Calculated properties

With RPBE//rev-vdW-DF2, we obtain for SiH(CH3)3* dissociation to Si(CH3)3* + H* at the (111) surface of platinum (remark: the path may rise further; it probably has a faster way to split; only an estimate, as no saddle converged; the reactant is unbound in this method, so this means little) an activation energy from the adsorbed reactant of 0.69 eV.
Calculations on the band of the O-H stretch of hydrogen-bonded OH bonded to Si (the lower in wavenumber of 2 such; one mode per cell) at the reacting site before the step O-H* + SiMe3(OEt) → O-SiMe2(OEt)* + CH4 on amorphous SiO2 with 4.1 OH per nm² (1.5 nm² cell) with DFT-PBEsol (remark: such values missed their lab check in r2SCAN+rVV10; one small patch, and a learned potential made the glass) yield a harmonic frequency of 3166 cm^-1.
Calculations on an O atom (neighbours Ga at 1.88 Å (which has 5 O), In at 2.06 Å (6 O), In at 2.17 Å (6 O); 3.12 Å from the defect) at an O vacancy (charge 0; the missing O was bonded to 3 Ga; nearest metals Ga at 1.5 Å, Ga at 1.5 Å, Ga at 2.4 Å, Ga at 3.0 Å and Ga at 3.0 Å) in amorphous In-Ga oxide (In:Ga = 1:2) (1 eV broadening, energy scale calibrated to ZnO's measured peak) with LAK with a full core hole on r2SCAN geometries (remark: not checked against measurements; a learned potential made the glass) yield a σ_peak (O K-edge absorption, 1st of 5 peaks) of 0.77 Mb, an O K-edge absorption cross section at the 2nd of 5 peaks of 0.86 Mb, an O K-edge absorption cross section at the 3rd of 5 peaks of 0.76 Mb, an O K-edge NEXAFS peak height (absolute cross section, 4th of 5 peaks) of 0.57 Mb and an O K-edge NEXAFS peak height (absolute cross section, 5th of 5 peaks) of 0.52 Mb.
With r2SCAN+rVV10 with HSE06 band edges, we obtain for the Pd_i defect in rhombohedral Bi2Se3 (R-3m, No. 166) (remark: a lower state may be missing; a further charge may be stable; this method missed its lab check) a lowest stable defect charge state of 0.00 e.
With HISS, we obtain for a regular Si-Si bond with added F near the interface of SiO2 on Si(001) (model 2) (1.9 Å into the Si from interface 1) (remark: one site in one model; the passivant doesn't stay bonded at the defect; the defect moves or rebonds away from this site; its rebonding leaves an atom further out short of a bond; the same calculation in HSE06 missed its lab check) a (+1/-1) charge transition level above the Si VBM of 1.24 eV.
With PBE0-D3(BJ)/SMD//B3LYP-D4, we obtain for the HF-mediated aqueous cleavage, with H3O⁺, of the Si-Si bond of SiHF-Si on a cage edge, in a ten-atom silicon cluster model capped with H mimicking a (100) face (microsolvated by 3 additional H2O, c(preassociated etchant) = 1 mol/L, associative path) (remark: this method missed its lab check; the change with temperature is unreliable; B3LYP-D4 and ωB97M-V disagree, so the saddle may be misplaced) a log10 k (Eyring, per bond, k in s⁻¹, 80 °C, 1 M preassociated etchant) of -4.7.
Calculations on 5L-WS2, AbA CaC AbA CaC AcA stacked (stacking listed bottom to top, anions in uppercase) with optB86b-vdW (remark: not checked against measurements; this method probably binds layers somewhat too strongly) yield a binding energy per interface between layers of 25.18 meV Å⁻².
Calculations on the aqueous oxidation of the Si-H bond of Si(SiH3)2(OH)-H (a cluster model of silicon) by H2O2 with F⁻ (3 further explicit waters, etchant at 1 mol/L, its parts already together, multistep oxidation) with B3LYP-D4/C-PCM (remark: this method missed its lab check) yield a ΔG at 25 °C from the lower to the upper of the two points defining the ωB97M-V barrier of 89.4 kJ/mol.
Calculations on the Be_Ga-Mn_Ga associate in wurtzite GaN (charge -1, spin 2, about Cs symmetry, nucleus: Mn with 4 N at 1.92 to 2.04 Å, part of the defect and with the most spin) with DD-PBE0 on HSE06 geometries (remark: transition-metal guests' couplings missed their lab check; the orbital term is left out, and may be large) yield an A_iso(⁵⁵Mn) of -95.0 MHz and an A_aniso(⁵⁵Mn) (A∥ = A_iso + 2A_aniso) of -24.4 MHz.
With r2SCAN+rVV10//rev-vdW-DF2, we obtain for the elementary step *SiClI2 → *SiI2 + *Cl on tetragonal-phase MoSi2(110) with mixed Mo/Si termination (remark: the same calculation in rev-vdW-DF2 missed its lab check) an activation energy from the adsorbed reactant of 0.57 eV.
Calculations on the aqueous reaction Si(CH3)2(OSiH3)(C(CH3)3) + H2O → Si(OH)(CH3)2(C(CH3)3) + SiH3(OH) (pure water as a continuum only, non-dissociated solutes at 1 mol/L) with DLPNO-CCSD(T)/CBS//B3LYP-D4 plus ωB97M-V/SMD solvation (remark: checked against only a few measurements) yield a ΔG at 25 °C of 9.4 kJ/mol.
Calculations on the Y_Cd defect in Mg3CdTe4 (P-43m, No. 215) (ordered phase of the alloy) with DFT-HSE06 (remark: a further charge may be stable; this method missed its lab check) yield a highest stable charge state of 1 e and a lowest stable defect charge state of 0.00 e.
With LAK on r2SCAN geometries, we obtain for a Ga atom (bonded to 5 O; 3.89 Å from the defect) at an O vacancy holding one H (charge +1; as H on metal; the missing O was bonded to 2 In and 2 Ga; nearest metals Ga at 1.6 Å, In at 2.2 Å, In at 2.3 Å, Ga at 2.6 Å and Ga at 3.6 Å) in In-Ga-O in the amorphous phase (In:Ga at. ratio 1:1) (remark: such values missed their lab check; a learned potential made the glass) a ⁷¹Ga NMR quadrupolar coupling parameter C_Q of 23.2 MHz.
With LAK on r2SCAN geometries, we obtain for an O atom (bonded to 1 In and 2 Ga; 3.03 Å from the defect) at interstitial H (charge +1; as a hydroxyl; nearest metals Ga at 2.5 Å, Ga at 2.6 Å, In at 2.8 Å, Ga at 2.8 Å and In at 2.9 Å) in In-Ga-O in the amorphous phase (In:Ga at. ratio 1:5) (remark: such values missed their lab check; a learned potential made the glass) a ¹⁷O quadrupolar coupling constant C_Q of 5.02 MHz.
With RPBE at r2SCAN's lattice, we obtain for O on P's site in zinc-blende GaP (F-43m) (charge +1, C3v symmetry, local vibrational mode: the 2nd highest of 2 found about its light atoms, in a phonon gap) (remark: its lab check passed, but had no case like this) a harmonic frequency calculated in the 64-atom host supercell with one k-point of 275 cm^-1.
Calculations on a freestanding ZrO2 membrane with (001) faces and 3 cation layers, derived from the polar oIII polymorph (Pca2_1) (polar c axis, OH⁻ groups added to the positive face and H⁺ ions to the negative face, 1 of each per 27 Å² surface cell) with r2SCAN on r2SCAN+rVV10 geometries (remark: not checked against measurements; the bare film is only metastable) yield a reaction energy relative to the bare film per pair of charges added to the surfaces, with uptake of H2O (negative if favorable) of -3.233 eV.
With PBEsol on r2SCAN geometries, we obtain for the Al knock-on in AlSb (F-43m, No. 216) (one 15.7 eV recoil event along [1 1 0.17] in a 144-atom cell at 0 K, 4-fold coordinated by Sb, launched 28° from the vector to a bonded neighbour, initial line of flight passing 0.5 Å from the Al atom 4.3 Å ahead) (remark: not checked against measurements) a total formation energy of the relaxed residual defects of 2.24 eV.
With PBEsol on HSE06 geometries, we obtain for the Nb_Si defect in zinc-blende SiGe (an ordered alloy, charge 0, spin 1/2, about D2d symmetry, nucleus: Si with 4 Ge at 2.39 to 2.40 Å, 3.97 Å from the atom with the most spin, mean of 8 alike) (remark: the isotropic part lacks core polarization) a ²⁹Si isotropic hf coupling (Axx + Ayy + Azz)/3 of -35.3 MHz and a ²⁹Si anisotropic HFCC A_aniso (A∥ = A_iso + 2A_aniso) of -1.10 MHz.
Calculations on W_i migration in RuSi (Pm-3m, No. 221) with PBEsol on r2SCAN geometries (remark: not checked against measurements) yield a 3D migration barrier of 1.44 eV, a highest saddle-point energy along the W diffusion path relative to bulk W of 9.74 eV, a true interstitial energy above the ground-state configuration on a host lattice site of 0.97 eV and an activation energy for migration as a true interstitial, with no stop on a host atom's site of 0.50 eV.
Calculations on an O atom (bonded to 2 Ga and 1 Zn; 3.19 Å from the defect) at interstitial H (charge +1; as a hydroxyl; nearest metals Zn at 2.4 Å, Ga at 2.6 Å, In at 2.7 Å, Ga at 2.9 Å and Ga at 3.3 Å) in amorphous oxide with a metal composition of In:Ga:Zn = 1:4:1 with HSE06 on r2SCAN geometries (remark: such values missed their lab check; a learned potential made the glass) yield a ¹⁷O quadrupolar coupling constant C_Q of 5.48 MHz.
With HSE06 on r2SCAN geometries, we obtain for an O atom (neighbours Zn at 1.92 Å (which has 3 O), Ga at 2.00 Å (4 O), Zn at 2.10 Å (5 O), In at 2.11 Å (4 O); 2.46 Å from the defect) at an O vacancy holding one H (charge +1; as H on metal; the missing O was bonded to 1 In, 1 Ga and 1 Zn; nearest metals Ga at 1.8 Å, Zn at 2.3 Å, In at 2.6 Å, Ga at 3.2 Å and Zn at 3.3 Å) in amorphous In-Ga-Zn oxide (In:Ga:Zn = 1:2:1) (remark: such values missed their lab check; a learned potential made the glass) a ¹⁷O quadrupolar coupling constant C_Q of 2.22 MHz and a quadrupolar asymmetry parameter ηQ of 0.74.
Calculations on one Si atom on free-standing monolayer 1H-WSe2 with two Se vacancies, one in each face and as close as they can be (at the transition state for passing through) with HSE06-D3(BJ) on r2SCAN+rVV10 geometries (remark: bonds of the sheet break open) yield a calculated zone-center energy gap in a periodic sheet of 79 atoms of 1.00 eV.
Calculations on SiCl4 adsorbed on Si-terminated IrSi(011) (axes b < a < c) precovered with 7.6 Cl per nm² (1.57 nm² cell) with rev-vdW-DF2 (remark: this method missed its lab check on clean surfaces) yield an adsorption energy E_ads (negative = bound) of -0.34 eV and a change in adsorbate binding energy from the clean surface (positive = weakened, negative = strengthened) of 0.10 eV.
With harmonic transition-state theory on RPBE//rev-vdW-DF2, we obtain for the reaction AlH3(N(CH3)3)* → AlH2(N(CH3)3)* + H* on Al/Co-terminated CoAl(110) precovered with 14.3 Al per nm² (0.91 nm² surface supercell) (remark: the barrier may be too high, as the path starts above the reactants' lowest state; may be too fast, as any rise to the separated fragments isn't counted) a log10 of the rate constant of the forward reaction in s⁻¹ at 200 °C of 8.1, a log10 of the rate constant of the forward reaction in s⁻¹ at 300 °C of 9.1, a log10 of the rate constant of the forward reaction in s⁻¹ at 400 °C of 9.8 and a log10 of the reaction probability per incident gas molecule at 300 °C of -0.7.
With HSE06 on r2SCAN geometries, we obtain for an O atom (bonded to 1 In and 3 Zn; 3.00 Å from the defect) at an O vacancy with one H 3.8 Å away (charge -1; as H on metal; the missing O was bonded to 1 In, 1 Ga and 2 Zn; the metals nearest to the vacant site are Zn at 1.6 Å, In at 1.6 Å, Zn at 2.1 Å, Zn at 2.4 Å and Ga at 2.9 Å) in amorphous oxide with a metal composition of In:Ga:Zn = 1:1:4 (remark: such values missed their lab check; a learned potential made the glass; it may ionize in a larger cell; metals trap two of the electrons, and in HSE06 such forms are almost never as stable as charge +1) a ¹⁷O quadrupolar coupling constant C_Q of -1.07 MHz.
Calculations on cubic BN (F-43m) with O on 6.25% of the N sites (5.3×10²¹ cm⁻³) (periodic array of neutral dopants, at the undoped r2SCAN lattice, no spin-orbit coupling) with DFT-r2SCAN (remark: not checked against measurements) yield a Fermi level relative to the conduction band minimum in the rigid-band model of the undoped host with the same number of electrons of 1.126 eV and a g(EF) of the undoped host in the rigid-band model at equal electron concentration of 8e+21 per eV per cm³.
With r2SCAN on HSE06 geometries, we obtain for the Y_Ti defect in anatase (TiO2) (charge 0, spin 1/2, about C2v symmetry, nucleus: O with 3 Ti at 1.91 to 2.00 Å, 2.67 Å from the atom with the most spin, mean of 4 alike) (remark: a lower, rearranged state exists; the sign means little, as η is near 1) a ¹⁷O NQCC of 1.06 MHz.
Calculations on Ta((CH3)3CN)(HN(CH3)2)(NH) adsorbed on N-terminated ε-TaN(10-11) with rev-vdW-DF2 (remark: this method missed its lab check) yield a formation energy w.r.t. Ta(s) + CH4(g) + NH3(g) + H2(g) of -0.02 eV.
With PBEsol on rescaled r2SCAN geometries, we obtain for (111) cleavage through a layer of substitutional Be on Ir sites in Ir (Fm-3m, No. 225) (Be coverage 3.91 atoms nm⁻² or 1 per 4 primitive 1×1 cells, no net cell charge, cleavage through a 2.22 Å interlayer gap) (remark: not checked against measurements) a W_sep(with Be) − W_sep(pure) per Be atom for rigid cleavage of 0.23 eV, a critical stress σc for rigid cleavage, estimated at the r²SCAN peak-stress opening of 43.8 GPa and an estimated change in peak cohesive stress (σ_max − σ_max,pure)/σ_max,pure at the r2SCAN peak-traction opening of -2.2 %.
Calculations on an O atom (bonded to 2 In and 2 Zn; 3.27 Å from the defect) at an O vacancy (charge +2; the missing O was bonded to 1 In and 3 Zn; nearest metals Zn at 2.0 Å, Zn at 2.1 Å, Zn at 2.5 Å, In at 2.8 Å and In at 2.9 Å) in In-Zn-O in the amorphous phase (In:Zn at. ratio 1:2) with DFT-r2SCAN (remark: such values missed their lab check; a learned potential made the glass; includes a lasting rearrangement of the glass) yield a ¹⁷O quadrupolar coupling constant C_Q of -1.82 MHz and a quadrupolar asymmetry parameter ηQ of 0.61.
Calculations on vanadium on the Si site next to an interstitial H atom in 4H-SiC (Si(h) site, total magnetization 2 μ_B (q = 0) and 1 μ_B (q = -1), metastable structure at q = 0) with DD-r2SCAN (remark: a lower electronic state was found; one vibration describes it poorly; such values missed their lab check) yield a Huang–Rhys factor for lattice relaxation after the charge-state change -1 → 0, evaluated in charge state 0 of 20, an effective phonon energy at charge 0, 0/-1 configuration coordinate of 86 meV, a Huang–Rhys factor for lattice relaxation after the charge-state change 0 → -1, evaluated in charge state -1 of 16 and an effective phonon energy at charge -1, 0/-1 configuration coordinate of 92 meV.
With G0W0@ωB97X-D3(BJ)//ωB97X-D3(BJ), we obtain for gaseous Si(CF3)F2 (name: difluoro(trifluoromethyl)silicon) (remark: not checked against measurements) an electron binding energy of occupied level 1, numbered downward from the highest with degenerate levels taken together of 10.5 eV, an electron binding energy of occupied level 2, numbered downward from the highest with degenerate levels taken together of 13.4 eV, an electron binding energy of occupied level 3, numbered downward from the highest with degenerate levels taken together of 14.0 eV, an electron binding energy of occupied level 4, numbered downward from the highest with degenerate levels taken together of 15.6 eV, an electron binding energy of occupied level 5, numbered downward from the highest with degenerate levels taken together of 16.2 eV and an electron binding energy of occupied level 6, numbered downward from the highest with degenerate levels taken together of 16.5 eV.